Computed values

rhombohedral BaTiO3 (R3m), Sb on Ti's site by DFT (r2SCAN) (remark: this charge state isn't settled) -> Bader charge of the Sb atom (defect charge +1) 3.05 e, Bader charge of the Sb atom (defect charge -1) 2.08 e